First-principles data

reaction Mo((CH3)3CN)2(N(CH3)2)2* → Mo(CH3C(CH2)(CH3)N)((CH3)3CN)(N(CH3)2)2* + H* on Mo(110) precovered with 3.4 N(CH3)2 per nm², 1.75 nm² surface supercell by harmonic transition-state theory on rev-vdW-DF2 (remark: this method missed its lab check on clean surfaces' barriers; the layer rearranges into a higher form than its reference, and a lower one may exist; may be too fast, as any rise to the separated fragments isn't counted) → log10 k_fwd (s⁻¹) at 200 °C -2.9, log10 k_fwd (s⁻¹) at 300 °C -1.5, log10 k_fwd (s⁻¹) at 400 °C -0.6, log10(reaction probability per collision from the gas) at 300 °C, site blocking by the layer ignored -16.5
reaction Ru(dmbd)* → Ru(CH3C(CH)C(CH2)CH3)* + H* on Ru(10-11), dmbd: 2,3-dimethylbutadiene by harmonic transition-state theory on RPBE//rev-vdW-DF2 → log10 k_fwd (s⁻¹) at 200 °C 7.6, log10 k_fwd (s⁻¹) at 300 °C 8.5, log10 k_fwd (s⁻¹) at 400 °C 9.2, log10(k_rev/s⁻¹) at 300 °C, per site at unit coverages 4.9